Computed values

MACE-MPA-0 (machine-learned potential) gives the Ca-Y-Bi compound CaY3Bi4 in P2/c a compression modulus of 41 GPa.
DFT (r2SCAN) gives the Tb-Ti-Ga compound TbTi2Ga4 in I4/mmm (remark: doubtful) a cell volume per atom of 18 Å³/atom.
DFT (r2SCAN) gives the (101) surface of CaSc4Ga5 in P4/mmm (9.9 Å film) an average nearest-neighbour interatomic distance of 2.847 Å, a slab thickness d between the centres of the outermost atoms of 8.947 Å and a shortest nearest-neighbor distance of 2.744 Å.
DFT (LDA) gives a (100) slab of hafnium copper germanide HfCuGe2 in P4/nmm (3.8 Å thin film) a density of states within about 0.2 eV of the Fermi energy of 0.465 states/eV per atom.
HSE12s predicts that a nickel dopant on a platinum site in A15 PtMo3 (1 out of 8) has a density of states within about 0.4 eV of the Fermi energy of 0.798 states/eV per atom.
PBEsol+DMFT predicts that the barium calcium iron oxide Ba3CaFe2O9 in P-3m1 has a long-time d-shell moment in the paramagnet (maximum over sites) of 2.904 Bohr magnetons and a maximum instantaneous local moment of a d shell of 3.167 Bohr magnetons.
r2SCAN+rVV10 predicts that a neutral Ni-on-Zn antisite (site 5 of 5) in Y2NiZn7 in P-4m2 (30-atom cell, from the pure elements) has a formation energy of 0.2 eV.
N12 predicts that an antimony dopant on a tellurium site (next to 4 Hg) in mercury zinc telluride Hg2ZnTe3 in I-4m2 (1 out of 15) has a substitution energy E_sub of 1.1 eV.